Simulation summary

gaseous WF(NH2), name: amidofluorotungsten; ωB97M-V//ωB97X-D3(BJ) (remark: a ground state's spin is unsure); multiplicity of the most stable spin state: 3
gaseous Mo(C2H4)(CO)4⁻, anion of: tetracarbonyl(ethylene)molybdenum; ωB97M-V//ωB97X-D3(BJ); multiplicity of the most stable spin state: 2
gaseous NiMe⁺, cation of: methylnickel; ωB97M-V//ωB97X-D3(BJ); multiplicity of the most stable spin state: 3
gaseous Ru(OAc)⁺, cation of: (acetato)ruthenium; ωB97M-V//ωB97X-D3(BJ); multiplicity of the most stable spin state: 3
gaseous MoOCl3⁺, cation of: trichlorooxomolybdenum; ωB97M-V//ωB97X-D3(BJ); multiplicity of the most stable spin state: 1
gaseous Ir(acac)(chd)⁻, anion of: (acetylacetonato)(1,3-cyclohexadiene)iridium; ωB97M-V//ωB97X-D3(BJ); multiplicity of the most stable spin state: 2
gaseous MnOCl2⁺, rearranged, cation of: dichlorooxomanganese; ωB97M-V//ωB97X-D3(BJ); multiplicity of the most stable spin state: 5
gaseous Os(PF3)3; ωB97M-V//PBE0-D3(BJ) (remark: a ground state's spin is unsure); multiplicity (2S + 1) of the ground state: 1
gaseous MoO2Et⁻, rearranged, anion of: ethyldioxomolybdenum; ωB97M-V//ωB97X-D3(BJ); multiplicity of the most stable spin state: 1
gaseous SiH(NH2), name: amidohydridosilicon; ωB97M-V//ωB97X-D3(BJ); multiplicity of the most stable spin state: 1
gaseous Ir(C4H6)⁻, anion of: (butadiene)iridium; ωB97M-V//ωB97X-D3(BJ); multiplicity of the most stable spin state: 1
gaseous Co(dmae)2, dmae: 2-dimethylaminoethoxo; ωB97M-V//PBE0-D3(BJ); multiplicity (2S + 1) of the ground state: 2
gaseous CoCl(CO)3⁺, cation of: tricarbonylchlorocobalt; ωB97M-V//ωB97X-D3(BJ) (remark: a ground state's spin is unsure); multiplicity of the most stable spin state: 4
gaseous MoHF3⁺, cation of: trifluorohydridomolybdenum; ωB97M-V//ωB97X-D3(BJ); multiplicity of the most stable spin state: 2
gaseous CFI2⁺, cation of: fluorodiiodomethyl radical; ωB97M-V//ωB97X-D3(BJ); multiplicity of the most stable spin state: 1
gaseous PdH2, name: palladium dihydride; ωB97M-V//ωB97X-D3(BJ) (remark: a species has a lower, rearranged form); multiplicity of the most stable spin state: 3
gaseous NbF3; ωB97M-V//PBE0-D3(BJ) (remark: a ground state's spin is unsure); multiplicity (2S + 1) of the ground state: 3
gaseous Cr(OH)2⁺, cation of: dihydroxochromium; ωB97M-V//ωB97X-D3(BJ); multiplicity of the most stable spin state: 4
gaseous CoCl3⁻, anion of: cobalt trichloride; ωB97M-V//ωB97X-D3(BJ); multiplicity of the most stable spin state: 4
gaseous Co(SiH3)(CO)2; ωB97M-V//ωB97X-D3(BJ) (remark: a ground state's spin is unsure); lowest-energy spin multiplicity: 3
gaseous MoO2(NEt2)⁺, cation of: (diethylamido)dioxomolybdenum; ωB97M-V//ωB97X-D3(BJ); multiplicity of the most stable spin state: 1
gaseous [Cu(OAc)]2; ωB97M-V//PBE0-D3(BJ); multiplicity (2S + 1) of the ground state: 1
gaseous ScBr; ωB97M-V//PBE0-D3(BJ) (remark: spin-contaminated; a ground state's spin is unsure); multiplicity (2S + 1) of the ground state: 1
gaseous Ru(CO)⁺, cation of: carbonylruthenium; ωB97M-V//ωB97X-D3(BJ); multiplicity of the most stable spin state: 4